First-principles data

α-cristobalite SiO$_{2}$(101) surface with 2.4 OSi(CH3)3 and 2.4 OH groups per nm², Al atom (bonded to H and 2 C, and to O of the surface) of intact adsorbed AlHMe2, at a coverage of 0.61/nm² | HSE06 ΔSCF on r2SCAN+rVV10 geometries (remark: not checked against measurements; one of several forms of this termination) | core-level Al 2p3/2 binding-energy shift (relative to Al bonded to H and 2 C in gaseous AlHMe2) -2.30 eV
(0001) surface of AlN with three fluorine atoms for every four outermost aluminum atoms, surface Al atom (bonded to 3 N, and to Cl of the adsorbate; 1.8 Å below the adsorbate-free surface's top heavy atom) beside intact adsorbed AlMe2Cl, at a coverage of 1.00/nm² | PBEsol ΔSCF on r2SCAN+rVV10 geometries (remark: its lab check passed, but had no case like this; the slab has an unscreened polarization field; the slab's own field lowers the top's lines by roughly 0.55 eV against the substrate's; at best metastable, as a reacted form is lower; a bond of the surface opens) | aluminum 2p3/2 core-electron binding energy shift (ΔCEBE) from the same level in the substrate 0.30 eV
bare α-Al2O3(1-102), surface Al atom (bonded to 5 O, and to S of the adsorbate; level with the adsorbate-free surface's top heavy atom) beside reacted H2S (split into SH (on Al) and H (on O)), coverage 0.82 per nm² | PBEsol ΔSCF on r2SCAN+rVV10 geometries (remark: its lab check passed, but had no case like this; other products may be lower) | aluminum 2p3/2 core-electron binding energy shift (ΔCEBE) from the same level in the substrate -0.15 eV
Cl/Si$_{0.5}$Ge$_{0.5}$(100)-(2×1) with two Cl per dimer, one on each atom, Al atom (in C4H10Al; bonded to 2 C, and to Cl of the surface) of reacted AlEt3 (split into C4H10AlCl (with Cl from the slab, with no bond to the surface) and C2H5 (on Si)), at a coverage of 0.82/nm² | HSE06 ΔSCF on r2SCAN+rVV10 geometries (remark: not checked against measurements; one random arrangement of the alloy; other products may be lower) | ΔE$_{B}$(Al 2p3/2) vs. gas-phase Al(C2H5)3 (Al bonded to 3 C) -0.39 eV
amorphous HfO2 with 6.7 OH per nm², Al atom (bonded to H and 2 C, and to O of the surface) of intact adsorbed AlHMe2, coverage 0.84 per nm² | HSE06 ΔSCF on r2SCAN+rVV10 geometries (remark: not checked against measurements; one small patch, and a learned potential made the glass) | core-level Al 2p3/2 binding-energy shift (relative to Al bonded to H and 2 C in gaseous AlHMe2) -2.79 eV